Formula  Case  Theory  Remark  Result
one Nb atom on substrate-free monolayer 1H-WSe₂ with an isolated O_Se point defect in the top Se sublayer  landing site for approach from below  r2SCAN+rVV10  -  net atomic charge of Nb from Bader analysis 0.80 e; Hirshfeld magnetic moment of Nb 3.10 μB; total spin magnetic moment 5 μB; d_min(Nb–Se) 2.53 angstrom; d_min(Nb–W) 3.14 angstrom
hydroxylated α-Al2O3(0001), with 15.3 bridging OH per nm²  Nb atom (bonded to 5 Cl, and to O of the surface) of intact adsorbed NbCl5, coverage 0.73 per nm²  r2SCAN on r2SCAN+rVV10 geometries  a bond of the surface opens  Nb Bader charge (ground state) 2.51 e